Simulation summary

Within r2SCAN, the (100) surface of MnP-type MoAs (9.1 Å film) (remark: doubtful: it includes the strain energy of another functional's geometry) is found to have a surface formation energy of 2.18 J/m^2.
ThOs2Si2 (I4/mmm) was studied in r2SCAN+rVV10, where its DOS within ~0.4 eV of EF equals 0.450 states/eV per atom.
The (100) surface of NbMo intermetallic (Cmmm) (9.7 Å film) was studied in PBEsol, where its DOS within ~0.2 eV of EF equals 1.316 states/eV per atom.
Within r2SCAN, the (11-20) surface of ScAuSi (P-6m2) (4.2 Å film) is found to have a surface formation energy of 1.55 J/m^2.
The neutral Y_In defect in yttrium indium nitride Y₂InN₃ (P3̄m1) (24-atom cell, from the pure elements) was studied in WC (remark: doubtful: it includes the strain energy of another functional's geometry), where its ΔEf equals -3.87 eV.
The (110) surface of η-AuSn₄ (Ccce) (8.7 Å film) was studied in PBEsol (remark: doubtful), where its DOS within ~0.2 eV of EF equals 0.475 states/eV per atom.
The (10-10) surface of CuH (P63mc) (4.9 Å film) was studied in PBEsol, where its workfunction equals 4.22 eV.
Within PBEsol+D3(BJ), the (112̄0) surface of hexagonal CdS (6.2 Å film) is found to have a surface formation energy of 0.70 J/m^2.